{"compound": "LiNi6Ga6", "space_group": "P6/mmm", "system": "(0001) facet", "method": "RPBE", "RPBE adsorption energy of CO [eV]": -1.22}